ordered Cd0.5Mg0.125Zn0.375Te [I-4m2] by r2SCAN meta-GGA (remark: doubtful: it includes the strain energy of another functional's geometry) -> excess enthalpy over a mechanical mixture of P-4m2 CdZnTe2 and P-4m2 CdMgTe2 3.549 meV atom⁻¹
Cd2MgZnTe4 [P-42m] by PBE+rVV10L (remark: doubtful: it includes the strain energy of another functional's geometry) -> excess enthalpy over a mechanical mixture of P-4m2 CdZnTe2 and P-4m2 CdMgTe2 2.871 meV atom⁻¹